First-principles data

WVO4 (Cmmm), spin-unpolarized by PBE (remark: doubtful) -> ΔE with respect to the FM-initialized state 134.7 meV per V atom
Li2VO3 (Cc), no spin by revPBE (remark: doubtful: it includes the strain energy of another functional's geometry) -> ΔE with respect to the FM-initialized state 153.2 meV per V atom
InVSe4 (P2_1/c), opposite spins on successive (001) layers by LDA (remark: doubtful: it includes the strain energy of another functional's geometry) -> ΔE with respect to the FM-initialized state 5.24 meV per V atom
VAlO3 (R3c), spin-unpolarized by PBE (remark: doubtful) -> ΔE with respect to the FM-initialized state 706.8 meV per V atom